Computed values

When CaPtP (P$\bar{6}$m2) is calculated with r²SCAN+rVV10, the hyperbolic bandwidth is 0.84 eV, the CIE 1976 a,b chroma is 12, the CIELAB lightness is 79, the color coordinate a* is 0.00, the colour coordinate b* is 12 and the minimum plasma energy over polarizations is 2.37 eV.

When PbCu$_2$Te$_3$ (P2$_1$/m) is calculated with r²SCAN, the hyperbolic bandwidth is 0.29 eV, the CIE 1976 a,b chroma is 6, the CIELAB lightness is 72, the color coordinate a* is -4, the colour coordinate b* is -5 and the minimum plasma energy over polarizations is 1.35 eV.